Computed values

Within DFT (r2SCAN), sulfur (space group No. 63) (at 3 GPa) (remark: doubtful) is found to have a harmonic average of the effective mass of holes over crystal directions of 0.541 m_e.
Within r2SCAN+D3(BJ), S4TeZr (space group No. 10) is found to have a harmonic average of the effective mass of holes over crystal directions of 0.215 m_e, an arithmetic mean of the Voigt and Reuss shear moduli of 23.57 GPa, a Hill-averaged Young's modulus of 57.88 GPa and a Poisson's ratio ν_H in the Hill approximation of 0.228.
As2S2Se (space group No. 160) (fixed Sb2S2Se cell) was studied in v2-sregTM (remark: doubtful), where its harmonic average of the effective mass of holes over crystal directions equals 0.881 m_e.
C5H5NSe3 (space group No. 2) was studied in HLE17, where its harmonic average of the effective mass of holes over crystal directions equals 2.926 m_e.
ordered AlSe0.5S0.5 (space group No. 11) was studied in rev-vdW-DF2, where its harmonic average of the effective mass of holes over crystal directions equals 0.520 m_e, its arithmetic mean of the Voigt and Reuss shear moduli equals 18.44 GPa, its Hill-averaged Young's modulus equals 46.23 GPa and its Poisson's ratio ν_H in the Hill approximation equals 0.253.
Within DFT (r2SCAN), Sr2Sc2O5 (space group P4/mmm) (-3% uniaxial strain along [100]) (remark: doubtful) is found to have a harmonic average of the effective mass of holes over crystal directions of 1.181 m_e.
Al2SSe2 (space group No. 9) (+1% uniaxial deformation along [001], cell otherwise fixed) was studied in GLLB-SC, where its harmonic average of the effective mass of holes over crystal directions equals 1.836 m_e.
Rb2LiAuH6 (space group I4/mmm) (-1% uniaxial strain along [100]) was studied in DFT (r2SCAN) (remark: doubtful), where its harmonic average of the effective mass of holes over crystal directions equals 0.878 m_e.
CdN4SrTi2 (space group No. 99) was studied in DFT-PBEsol (remark: doubtful: the gap is so narrow that the bands may be inverted), where its harmonic average of the effective mass of holes over crystal directions equals 0.400 m_e.
Within DFT (r2SCAN), Al3As4In3P2 (space group No. 8) (at 2 GPa) is found to have a harmonic average of the effective mass of holes over crystal directions of 0.267 m_e.
ordered Cs1.5Rb0.5S (space group No. 115) was studied in DFT-PBEsol, where its harmonic average of the effective mass of holes over crystal directions equals 1.920 m_e, its arithmetic mean of the Voigt and Reuss shear moduli equals 6.55 GPa, its Hill-averaged Young's modulus equals 17.30 GPa, its second-order elastic constant C11 equals 24.42 GPa and its second-order elastic constant C12 equals 13.97 GPa.
C10H6Cl2N2S2 (space group No. 2) (at 1 GPa) was studied in rVV10 (remark: doubtful), where its harmonic average of the effective mass of holes over crystal directions equals 5.008 m_e.
Within rVV10, germanium diselenide (space group No. 122) (+1.6% equibiaxial strain in (001)) (remark: doubtful: it relaxed to a cell whose proportions differ from the given one's by over 8%) is found to have a harmonic average of the effective mass of holes over crystal directions of 0.349 m_e, an E_strain of 0.373 meV atom⁻¹ and a mean in-plane stress σ_∥ (positive = tensile) of 0.174 GPa.
BrPdTe (space group No. 12) was studied in MS2 (remark: doubtful), where its harmonic average of the effective mass of holes over crystal directions equals 1.159 m_e.
Within DFT-PBEsol, B7NP6 (space group No. 119) ((001) biaxial strain, ε_∥ = +3%, ε_⊥ = 0) is found to have a harmonic average of the effective mass of holes over crystal directions of 0.338 m_e, an E_strain of 25.30 meV atom⁻¹ and a mean in-plane stress σ_∥ (positive = tensile) of 12.05 GPa.
zirconium germanate (space group No. 166) was studied in DFT (LDA), where its harmonic average of the effective mass of holes over crystal directions equals 0.967 m_e.